{"formula": "BiIn2RuO8", "sg": "Cmmm", "xc": "HSE", "computed band gap [eV]": 1.51}
{"formula": "MgAg2Au2Ga", "sg": "Pmc2_1", "xc": "r²SCAN", "bare plasma frequency ω_pl [eV]": 6.32, "rms Fermi velocity ⟨v_F²⟩^(1/2) [×10⁵ m/s]": 9.93, "ρ_0 × λ [×10⁻¹⁶ Ω m²]": 13.0, "minimum unscreened plasma frequency [eV]": 5.72, "largest principal plasma frequency [eV]": 7.34, "ρλ product along the best axis [×10⁻¹⁶ Ω m²]": 9.97}
{"formula": "ScPd2Au", "sg": "P4/mmm", "xc": "r²SCAN", "Pd quadrupolar coupling magnitude [MHz]": 130, "highest zero-field quadrupole resonance frequency of the Pd nuclei [MHz]": 39.0}
{"formula": "NH4Be2(BO3)F2", "sg": "R3", "xc": "r²SCAN+rVV10", "B quadrupolar coupling magnitude [MHz]": 2.57, "highest zero-field quadrupole resonance frequency of the B nuclei [MHz]": 1.28, "electric field gradient V_zz at O [×10²¹ V/m²]": 5.99, "EFG asymmetry (O)": 0.59, "O quadrupolar coupling magnitude [MHz]": 3.71, "highest zero-field quadrupole resonance frequency of the O nuclei [MHz]": 1.05}